First-principles data

When Sn in solid solution in NiSi₂ (Fm3̄m) (Δμ_i ≤ 0 and vacancy E_f ≥ 0 as the only bounds on the rich limits, no limits from other compounds) is calculated with optB86b-vdW on r2SCAN geometries (remark: the same calculation in r2SCAN missed its lab check; this route is in doubt), the equilibrium activation energy for diffusion by the Si vacancy mechanism, relative to its most stable site (Ni-rich limit) is 0.90 eV and the equilibrium activation energy Q for diffusion via Si vacancies in the Si-rich limit, measured from its lowest-energy site is 1.39 eV.